According to DFT (PBEsol), Zn<sub>3</sub>HgSTe<sub>3</sub> (R3m, No. 160) has a volume of 27.2 Å³/atom.
At the HSE03 level, PdK<sub>2</sub>H<sub>6</sub> (Fm-3m, No. 225) (lattice fixed to that of Rb<sub>2</sub>PdH<sub>6</sub>) shows a calculated band gap of 4.30 eV.
According to MACE-MPA-0 (machine-learned potential), AgCu2AsS4 (Pmn21) has an elastic Debye temperature of 254.7 K.
According to EAM (force field), MgFePt2 (P4/mmm) (remark: doubtful: it relaxed to a cell whose proportions differ from the given one's by over 8%) has an elastic constant C44 of 30.09 GPa, a Poisson's ratio (Hill average) of 0.365, a longitudinal speed of sound in a polycrystal of 3.712 km/s, a transverse speed of sound in a polycrystal of 1.709 km/s and an elastic Debye temperature of 231.9 K.
According to r2SCAN meta-GGA, CaRbAt<sub>3</sub> (P6<sub>3</sub>/mmc, No. 194) has a hole mass (harmonic mean over directions) of 0.883 m_e.
At the r2SCAN meta-GGA level, Mg<sub>4</sub>S<sub>2</sub>SeTe (I-42m, No. 121) shows a mean electron mass of 0.29 m_e.
According to DFT (PBEsol), Zn<sub>3</sub>CaBa<sub>2</sub>O<sub>3</sub>S<sub>3</sub> (R3, No. 146) ((0001) plane strained biaxially by -3%) has an energy relative to the unstrained cell of 14.81 meV/atom and a mean in-plane stress, positive in tension of -4.193 GPa.
At the DFT-LDA level, ScHgRbF<sub>6</sub> (P312, No. 149) shows a volume of 17.9 Å³/atom.